Pt2GeSi (space group P21/m), (010) surface, 7.3 Å film / r2SCAN / work function 4.8 eV
Pt3Au2Ag (space group No. 38), (010)-oriented surface, 4.2 Å thick / PBEsol / work function 5.1 eV